[PBE+D3] trigonal PbSn2C3 (P3m1, No. 156), -3% uniaxial strain along [0001], other dimensions held: strain-induced change in total energy = 12.71 meV/atom, tension-positive uniaxial stress = -8.128 GPa
[DFT-PBEsol] trigonal CrNiP2 (P-3m1, No. 164): a = 3.246 Å, unit cell dimension c = 5.314 Å, ρ = 5.912 g/cc, mean nearest-neighbour distance = 2.278 Å
[DFT-PBEsol] trigonal GaAlNAs (P3m1, No. 156), +1% biaxial strain in the (0001) plane: mean density of states in a window of roughly ±0.2 eV centred on E_F = 0.132 states/eV per atom, strain-induced change in total energy = 1.883 meV/atom, direction-averaged in-plane stress σ_ip (positive for tension) = 1.709 GPa, mean magnitude of the group velocity on the Fermi surface = 3.871 10⁵ m/s
[PET-OMAD-S (machine-learned potential)] trigonal Cd2Zn6S7Se (P3m1, No. 156), +1.6% biaxial strain in the (0001) plane, other dimensions held: strain-induced change in total energy = 5.133 meV/atom, direction-averaged in-plane stress σ_ip (positive for tension) = 2.366 GPa
[PET-OMat-S (machine-learned potential)] cubic K2NaWF6 (Fm-3m, No. 225) (remark: without LO-TO splitting): highest-frequency Γ mode without LO–TO splitting = 529 1/cm
[PET-OMat-S (machine-learned potential)] rhombohedral Cd3ZnSe4 (R-3m, No. 166): formation energy per atom = -0.45 eV per atom
[GW (G0W0@PBE)] TaNbO5 (Pm): calculated band gap E_g = 2.95 eV
[DFT (r2SCAN)] trigonal HgMnTe2 (P-3m1, No. 164): mean atomic volume = 29.3 Å³ per atom
[DFT-PBEsol] orthorhombic Fe14CoNi (Cmmm, No. 65), +1% biaxial strain in the (001) plane: mean density of states in a window of roughly ±0.4 eV centred on E_F = 0.917 states/eV per atom, spin polarisation of the electronic states near the Fermi level = 1.49 %, largest on-site spin moment = 2.434 μB, direction-averaged in-plane stress σ_ip (positive for tension) = 3.529 GPa
[PBEsol+D3] rhombohedral Al5P2As3 (R3m, No. 160): calculated direct band gap = 2.109 eV
[DFT-PBEsol] hexagonal TaAs (P-62m, No. 189): mean density of states in a window of roughly ±0.2 eV centred on E_F = 0.383 states/eV per atom
[DFT-PBEsol] orthorhombic W3Re (Immm, No. 71), +4.5% uniaxial strain along [001], other dimensions held: lowest Γ-point phonon frequency excluding acoustic modes (imaginary reported as negative) = 88.19 1/cm
[r2SCAN+D4] cubic Al (Fm-3m, No. 225), at 1.5 GPa: calculated band gap E_g = 0.00 eV; vs expt.: Al (Fm-3m) at ambient pressure: band gap = 0 eV (a metal, no gap)
[BLYP] hexagonal Pt6GeSi2 (P-62m, No. 189), -3% uniaxial strain along [11-20], other dimensions held: mean density of states in a window of roughly ±0.2 eV centred on E_F = 0.206 states/eV per atom
[DFT-PBE] cubic AuSe (Fm-3m, No. 225) (remark: doubtful: it includes the strain energy of another functional's geometry): E − E(C2/m, form 1) = 138.1 meV/atom
[SevenNet-l3i5 (machine-learned potential)] trigonal TiYAl2O6 (P-3m1, No. 164): mean atomic volume = 11.0 Å³ per atom